Calculated properties

SCAN predicts that KNa2AsO4 (space group I-42m) (remark: doubtful: it includes the strain energy of another functional's geometry) has an energy of formation of -1.94 eV/atom.